PBEsol + harmonic transition-state theory on rescaled r2SCAN geometries and vibrations predicts that Br interstitial migration in cubic RuSi (#221) (path through substitutional Br formed by Si kick-out, HBr/H<sub>2</sub> atmosphere with 1 bar of each gas, ideal dilute behaviour assumed, compound formation excluded) (remark: not checked against measurements; the small cell strains the interstitial, raising its energy; the small cell strains the saddle, raising its energy; one saddle of the network is mostly a move of host atoms, with an assumed prefactor; the barrier differs much at the rougher settings that chose the path) has a log10 permeability in atoms/(m·s) at 100 °C of -143.7, a log10 permeability in atoms/(m·s) at 400 °C of -72.0 and a log10 permeability in atoms/(m·s) at 800 °C of -38.7. RPBE ΔSCF on r2SCAN+rVV10 geometries predicts that a surface Ru atom (bonded to 9 Ru, and to N of the adsorbate; 0.1 Å above the adsorbate-free surface's top heavy atom; one of 4 alike) beside intact adsorbed W(NtBu)2(NMe2)2 on Ru(0001) (clean surface) (coverage 0.63 × 10¹⁴ cm⁻²) (remark: its lab check passed, but had no case like this; partly dissociated, with a bond stretched by over 18%; at best metastable, as a reacted form is lower) has a Ru 3d5/2 BE (vs. E<sub>F</sub>, one-point calibration to experiment) of 279.78 eV and a Ru 3d5/2 core-level shift with respect to the substrate line of -0.21 eV. r2SCAN ΔSCF predicts that the B-C pair (B<sub>N</sub>–C<sub>N</sub>) in hexagonal BN (at the measured lattice, charge +1, atom: B with 3 B at 1.55 to 1.90 Å and 1 C at 1.68 Å, part of the defect) (remark: such values missed their lab check, which had only other elements; less sure, as charge may have moved towards the hole) has a B 1s XPS chemical shift relative to the defect-free host of -0.39 eV and a final-state relaxation contribution to the B 1s BE shift from the perfect-lattice value of -1.17 eV. ωB97M-V/SMD//B3LYP-D4 gives the cleavage of the Si–O bond by H<sub>3</sub>PO<sub>4</sub> in water for the Si(OH)<sub>3</sub>-OSiH<sub>3</sub> cluster model of SiO<sub>2</sub> (plus 2 explicit H2O, etchant conc. 1 M, proceeding associatively) (remark: this method missed its lab check; the change with temperature is unreliable) a free energy of activation ΔG<sub>act</sub> (80 °C, max. rise from reactants or any prior minimum) of 76.0 kJ mol⁻¹, a log10(k<sub>Eyring</sub>/s⁻¹) per bond at 80 °C with 1 mol/L etchant of 1.6, a free energy of activation ΔG<sub>act</sub> (160 °C, max. rise from reactants or any prior minimum) of 92.9 kJ mol⁻¹ and a log10(k<sub>Eyring</sub>/s⁻¹) per bond at 160 °C with 1 mol/L etchant of 1.8. r²SCAN gives a Zn atom (bonded to 4 O; 3.53 Å from the defect) (the lower in shift of 2 such) at an O vacancy holding one H (charge -1; as H on metal; the missing O was bonded to 2 Ga and 1 Zn; nearest metals Ga at 1.7 Å, Ga at 2.0 Å, Zn at 2.2 Å, Ga at 3.6 Å and Ga at 3.6 Å) in amorphous Ga-Zn-O with Ga:Zn = 1:1 (remark: not checked against measurements; a learned potential made the glass; metals trap two of the electrons; without the cell's charged background, about 0.2 eV higher per unit of positive charge; with the core hole its sign may differ) a Zn 1s binding energy shift without final-state effects, relative to the Zn average in the defect-free film of -0.55 eV and an initial-state Zn 1s core-level shift (CLS) from the same atom's binding energy in the pristine structure of -0.19 eV. RPBE on rescaled r2SCAN geometries predicts that a free-standing 0.77 nm diameter [110] nanowire of AuAl2 (Fm-3m) (11 atoms per repeat, as Al7Au4, 300 K, current along the wire) (remark: not checked against measurements) has a ballistic quantum conductance at ΔE<sub>F</sub> = -0.2 eV of 4.03 G₀, a ballistic quantum conductance at ΔE<sub>F</sub> = -0.1 eV of 5.01 G₀, a ballistic quantum conductance at ΔE<sub>F</sub> = +0.1 eV of 4.92 G₀ and a ballistic quantum conductance at ΔE<sub>F</sub> = +0.2 eV of 6.89 G₀. PBEsol on r2SCAN+rVV10 geometries gives perovskite (SrHfO<sub>3</sub>)_8 containing 1 Hf-site In and 1 O-site F (lowest-energy configuration found, zero stress, space group P1, pseudocubic axes with a ≤ b ≤ c) (remark: not checked against measurements) an average strontium Born charge along a of 2.51 e, a mean Born effective charge Z*<sub>bb</sub> of Sr of 2.51 e, a mean cc component of the Born effective charge tensor of Sr of 2.49 e, an average hafnium Born charge along a of 5.63 e, a mean Born effective charge Z*<sub>bb</sub> of Hf of 5.61 e and a mean cc component of the Born effective charge tensor of Hf of 5.51 e. r2SCAN+rVV10 predicts that a substrate-free TiO<sub>2</sub> film (tetragonal rutile, P42/mnm) with (100) orientation and 6 layers of cations (2×2 supercell, on each face 1 × (3 O → 2 N) per 54 Å²) (remark: not checked against measurements) has an average interatomic distance from N to its 3 cation neighbours inside the film of 1.90 Å and a Bader charge of interior N coordinated by 3 cations, averaged of -1.38 e. r²SCAN gives chlorine-doped ZnTe (F-43m) with a dopant concentration of 5.6×10²⁰ atoms/cm³ (3.12% of the tellurium replaced) (ordered neutral dopants, r2SCAN+rVV10 lattice parameters of the pristine host, spin-orbit coupling neglected) (remark: not checked against measurements; its carriers are neither clearly free nor bound) a conduction electron group velocity as a fraction of the undoped band's at the filling level for one electron per dopant atom, corrected for folding by the dopant superlattice of 0.98, a spectral weight retained by the unfolded CB at the energy that one electron per dopant would fill it to of 91 %, a Cl character of the conduction band at the Fermi level corresponding to one electron per dopant of 3.2 % and a pre-doping CB weight on the replaced atom at E<sub>F</sub> for 1 e⁻ per dopant of 1.4 %. r2SCAN on HSE06 geometries gives the La-La pair (La<sub>Hf</sub>–La<sub>Hf</sub>) in orthorhombic HfO<sub>2</sub> (#29) (charge -1, spin 1/2, about C1 symmetry, nucleus: Hf with 7 O at 2.10 to 2.15 Å, 2.13 Å from the atom with the most spin) (remark: this charge is never the stable one; the defect's images may have set the spin's place; the electron may be partly the host's own) a site spin magnetisation (Voronoi-cell integration) of -0.007 electrons. r²SCAN gives B on Ga's site next to In on Ga's site in wurtzite GaN (P63mc) (charge 0, C1 symmetry, local vibrational mode: the 3rd highest of 7 found about its light atoms) (remark: the defect has a further local mode, which wasn't calculated; may lie within the host's longitudinal optical band) an isotopic shift Δν in the harmonic approximation (¹⁰B relative to ¹¹B at the B atom of the defect) of 11.8 1/cm. r²SCAN predicts that a Fe interstitial defect (Fe<sub>i</sub>) in cubic Ga<sub>7</sub>AlAs<sub>8</sub> (#216) (atomically ordered alloy) has a net atomic charge of Fe from Bader analysis, defect charge state +2 of 0.70 e, a net atomic charge of Fe from Bader analysis, defect charge state +1 of 0.46 e and a net atomic charge of Fe from Bader analysis, defect charge state 0 of 0.23 e.